1. Te2MoO9 [#65]: r²SCAN computed VBM–CBM gap 0.56 eV
2. Na2TaNbO6 [P4/mmm]: GGA-PBEsol computed VBM–CBM gap 1.66 eV
3. TaSi5Ge6 [#5]: GFN1-xTB (tight binding) computed VBM–CBM gap 0.00 eV
4. Cd3Mn2Te5 [R-3m], no spin: HSE computed VBM–CBM gap 0.00 eV